DFT results

formula & system & functional & remark & result \\
\hline
V_N–2H complex near the interface of Si₃N₄ on the polar GaN faces & 6.0 Å inside GaN from interface 2, Si₃N₄/GaN on the (0001̄) N face & DFT-HSE06 & one site in one model; one charge is only metastable; this method missed its lab check & transition level above valence band of GaN (+1/0) 3.36 eV \\
missing N atom near the interface of an Al₂SiO₅ film on GaN(0001) & 1.5 Å inside GaN from interface 1, Al₂SiO₅/GaN on the (0001) Ga face & HISS & one site in one model; the defect moves or rebonds away from this site; includes a wider rearrangement of the stack; the same calculation in HSE06 missed its lab check & transition level above valence band of GaN (+3/+1) 2.86 eV \\
V_N near the SiO₂/GaN interface on the polar faces of GaN & in GaN, 3.2 Å from interface 2 (GaN (0001̄), N face, against SiO₂), 4 Ga neighbours & DFT-HSE06 & one site in one model; this method missed its lab check & transition level above valence band of GaN (+1/-1) 2.98 eV; transition level below conduction band of GaN (+1/-1) 0.24 eV; transition level above valence band of amorphous SiO2 (+1/-1) 4.04 eV; transition level below conduction band of amorphous SiO2 (+1/-1) 3.43 eV \\
N replacing O near the interface between an Al₂O₃ overlayer and GaN(0001) & 1.1 Å from interface 1 into the amorphous Al₂O₃ layer, Ga-polar GaN(0001) in contact with a-Al₂O₃, site with 2 Al, 1 Ga nearest neighbours & TASK & one site in one model; one charge is only metastable; the glass itself may hold the carrier; includes a wider rearrangement of the stack; its depth differs with its charge; the same calculation in HSE06 missed its lab check & transition level above valence band of GaN (+2/0) -0.81 eV \\